{"compound": "Si5CGe4", "space_group": "R3m, rhombohedral", "system": "(11-20) face, film thickness 7.5 Å", "method": "PBEsol", "work function φ [eV]": 4.83}